Simulation summary

tungsten at the (11-21)[1-100] symmetric tilt grain boundary in hcp ruthenium, solute concentration at the boundary of 1 atom/0.84 nm² by DFT (PBEsol) (remark: only its sign in r2SCAN was checked against measurements) -> free-surface minus interface segregation energy per solute atom (Rice-Wang, negative = embrittling), with the most stable site on either fracture surface -0.15 eV
Zr impurity at the Σ9 (221)[1-10] symmetric tilt grain boundary in face-centered cubic Cu, solute concentration at the boundary of 1 atom/0.77 nm² by r2SCAN meta-GGA (remark: only its sign was checked against measurements) -> Rice-Wang change in work of separation per solute atom, solute left in its as-cleaved position (negative if embrittling) 0.49 eV, change in work of separation per unit area (solute left in its as-cleaved position) 0.10 J/m²
Mg at the [1-10] Σ11 (332) symmetric tilt grain boundary in bcc Mo, solute concentration at the boundary of 1 atom/0.93 nm² by r2SCAN meta-GGA (remark: only its sign was checked against measurements) -> free-surface minus interface segregation energy per solute atom (Rice-Wang, negative = embrittling), with the most stable site on either fracture surface -1.55 eV, ΔW_sep per unit area with the solute on its preferred fracture surface, at the most stable site -0.27 J/m²
S substituting for Si at the coherent interface of C54 TiSi2(001) with O-terminated α-quartz SiO2(0001), one solute atom per 0.59 nm², matched at 1:1 surface cells, rotated by 0.1°, SiO2 strained by -2.9% and -3.4%, with a the shortest axis and c the longest by r2SCAN meta-GGA (remark: this method missed its lab check; an idealized interface, with no sites tried inside the SiO2; the host has moments that may be an artifact; the conductor would break within itself first; the fracture surfaces are metastable; the bare oxygen-rich face may have a lower form) -> Rice-Wang change in work of separation per solute atom, solute on the TiSi2 fracture surface (negative if embrittling) -1.63 eV, ΔW_sep (solute on the TiSi2 fracture surface) -0.44 J/m²
Al impurity at the Σ9 (221)[1-10] symmetric tilt grain boundary in face-centered cubic Rh, solute concentration at the boundary of 1 atom/0.87 nm² by RPBE (remark: only its sign in r2SCAN was checked against measurements) -> free-surface minus interface segregation energy per solute atom (Rice-Wang, negative = embrittling), with the most stable site on either fracture surface -0.17 eV
copper substituted for nickel at the (011) twin boundary in MnP-structured NiSi, solute concentration at the boundary of 1 atom/0.66 nm² by r2SCAN meta-GGA (remark: not checked against measurements) -> free-surface minus interface segregation energy per solute atom (Rice-Wang, negative = embrittling), with the most stable site on either fracture surface -0.16 eV, ΔW_sep per unit area with the solute on its preferred fracture surface, at the most stable site -0.04 J/m², FS segregation energy of the solute from a substitutional site in bulk NiSi, minimum-energy site on either fracture surface (negative = bound) -0.46 eV
interstitial B at the (101)[010] symmetric tilt grain boundary in θ-CuAl2, one solute atom per 0.92 nm² by DFT (PBEsol) (remark: not checked against measurements; a lower structure of the clean boundary exists) -> Rice-Wang change in work of separation per solute atom, solute left in its as-cleaved position (negative if embrittling) 0.09 eV
interstitial C at a Σ11 (113)[1-10] symmetric tilt grain boundary in C1-structured NiSi2, solute concentration at the boundary of 1 atom/0.72 nm² by r2SCAN meta-GGA (remark: not checked against measurements) -> free-surface minus interface segregation energy per solute atom (Rice-Wang, negative = embrittling), with the most stable site on either fracture surface 0.00 eV, ΔW_sep per unit area with the solute on its preferred fracture surface, at the most stable site 0.00 J/m², surface segregation energy from an interstitial site in bulk NiSi2, solute at its most stable site on either fracture surface (negative if bound) -2.17 eV
Nb at the Mo(110)/TiN(111) coincidence interface with N-terminated TiN, 0.98 nm² of interface per solute atom, surface cell ratio 14:13, relative rotation 0.8°, residual TiN strain 0.2% / -2.7% by DFT (PBEsol) (remark: the same calculation in r2SCAN missed its lab check; an idealized interface, with no sites tried inside the TiN; the fracture surfaces are metastable) -> Rice-Wang change in work of separation per solute atom, solute on the TiN fracture surface (negative if embrittling) -2.33 eV
Cl substituting for Ru at the coincidence interface of RuAl(110) with Ti-terminated TiN(111), one solute atom per 1.64 nm², matched at 13:21 surface cells, rotated by 11.3°, TiN strained by 1.7% and -1.2% by r2SCAN meta-GGA (remark: this method missed its lab check; an idealized interface, with no sites tried inside the TiN; the conductor would break within itself first) -> Rice-Wang change in work of separation per solute atom, solute on the RuAl fracture surface (negative if embrittling) -3.40 eV, ΔW_sep (solute on the RuAl fracture surface) -0.33 J/m²
P_W at the (211) twin boundary in C11b WSi2, solute concentration at the boundary of 1 atom/0.85 nm² by DFT (PBEsol) (remark: not checked against measurements) -> free-surface minus interface segregation energy per solute atom (Rice-Wang, negative = embrittling), with the most stable site on either fracture surface -2.48 eV
Co substituting for Al at the Σ3 (111)[1-10] symmetric tilt grain boundary in NiAl with the CsCl structure, solute concentration at the boundary of 1 atom/0.57 nm² by DFT (PBEsol) (remark: not checked against measurements) -> free-surface minus interface segregation energy per solute atom (Rice-Wang, negative = embrittling), with the most stable site on either fracture surface -0.20 eV